Simulation summary

the reaction CH2NC(CH3)NCH* → CH2NC(CH3)NC* + H* on Ni-terminated δ-Ni2Si(100) (axes b < a < c) by RPBE//rev-vdW-DF2 -> activation energy from the adsorbed reactant 0.57 eV
reaction Ni(CH2CHCH2)(Cp)* → Ni(Cp)* + CH2CHCH2* on Al/Ni-terminated NiAl(110) precovered with 2.1 CH2CHCH2 per nm², simulation cell of 0.94 nm² in the surface plane by rev-vdW-DF2 (remark: this method missed its lab check on clean surfaces' barriers; DFT didn't follow the whole path) -> activation energy from the adsorbed reactant 1.02 eV, E_TS relative to the gas-phase reactant 0.30 eV
TaNF2* decomposition to TaF2* + N* on the N termination of ε-TaN(10-11) by rev-vdW-DF2 (remark: this method missed its lab check; the saddle has no imaginary mode on a rigid slab) -> activation energy from the adsorbed reactant 1.44 eV
the reaction CoH(PF3)2* → CoH(PF3)* + PF3* on Co/Si-terminated CoSi(100) by r2SCAN+rVV10//rev-vdW-DF2 (remark: the same calculation in rev-vdW-DF2 missed its lab check; the slab's lower magnetic state isn't used) -> activation energy from the adsorbed reactant 0.95 eV
the reaction Ru(EtCp)(dmpd)* → Ru(EtCp)* + dmpd* on Ru(0001) precovered with 1.3 dmpd per nm², 1.59 nm² cell, dmpd: 2,4-dimethylpentadienyl by RPBE//rev-vdW-DF2 (remark: only an estimate, as no saddle converged; the reactant is unbound in this method, so this means little) -> activation energy from the adsorbed reactant 2.14 eV
the reaction BO* → B* + O* on Al-terminated Al3Ta(110) by optB88-vdW//rev-vdW-DF2 (remark: the same calculation in rev-vdW-DF2 missed its lab check) -> activation energy from the adsorbed reactant 1.40 eV
the reaction CH3NCH2* → CH3NCH* + H* on Rh(111) by rev-vdW-DF2 (remark: this method missed its lab check) -> activation energy from the adsorbed reactant 0.41 eV, E_TS relative to the gas-phase reactant -1.36 eV
decomposition of chemisorbed or physisorbed CoCl2 to surface-bound CoCl and Cl on Co/Si-terminated CoSi2(110) by RPBE//rev-vdW-DF2 (remark: it probably has a faster way to split) -> activation energy from the adsorbed reactant 0.34 eV, E_TS relative to the gas-phase reactant -1.93 eV
decomposition of adsorbed SiH2N(C(CH3)(NCH(CH3)2))(CH(CH3)2) to adsorbed SiHN(C(CH3)(NCH(CH3)2))(CH(CH3)2) and adsorbed H on Co(0001) by rev-vdW-DF2 (remark: this method missed its lab check; the barrier may be far too high, as the path may not begin at the reactant's lowest pose) -> activation energy from the adsorbed reactant 0.69 eV
the reaction OH* → H* + O* on Ir(111) by r2SCAN+rVV10//rev-vdW-DF2 (remark: the same calculation in rev-vdW-DF2 missed its lab check) -> activation energy from the adsorbed reactant 1.03 eV
H loss from Si2H6* to form SiH3SiH2* and H* on the Si-terminated (111) facet of C54-type TiSi2 already bearing 8.8 Br adatoms per nm², simulation cell of 1.36 nm² in the surface plane by RPBE//rev-vdW-DF2 (remark: the surface itself rearranges; the layer has a lower arrangement that the search missed; the search may have missed a lower arrangement of the layer; may include a further rebuilding of the surface; the layer is metastable; the reactant is unbound in this method, so this means little) -> activation energy from the adsorbed reactant 2.14 eV
the reaction Sc(cyclo[CCHCHCHCH])Cp2* → ScCp2* + cyclo[CCHCHCHCH]* on Al/Sc-terminated Al3Sc(111) by optB88-vdW//rev-vdW-DF2 (remark: the same calculation in rev-vdW-DF2 missed its lab check; the surface itself rearranges) -> activation energy from the adsorbed reactant 0.73 eV
the reaction CH3CHOH* → CH3CHO* + H* on Mo(110) by optB88-vdW//rev-vdW-DF2 (remark: the same calculation in rev-vdW-DF2 missed its lab check) -> activation energy from the adsorbed reactant 0.64 eV
decomposition of chemisorbed or physisorbed CH3NH2 to surface-bound CH3NH and H on N/Ti-terminated TiN(100) by rev-vdW-DF2 (remark: this method missed its lab check) -> activation energy from the adsorbed reactant 1.11 eV, E_TS relative to the gas-phase reactant 0.09 eV
surface reaction Al(CH3)ClI* → Al(CH3)Cl* + I* on the Al-terminated γ-TiAl(110) surface by r2SCAN+rVV10//rev-vdW-DF2 (remark: the same calculation in rev-vdW-DF2 missed its lab check; the slab's lower magnetic state isn't used; the top lies below the separated reactants or products) -> activation energy from the adsorbed reactant 0.03 eV, E_TS relative to the gas-phase reactant -1.92 eV
N(CH3)2 ligand dissociation on Al/Ir-terminated IrAl(110) (Al(N(CH3)2)F* → AlF* + N(CH3)2*) by optB88-vdW//rev-vdW-DF2 (remark: the same calculation in rev-vdW-DF2 missed its lab check) -> activation energy from the adsorbed reactant 0.86 eV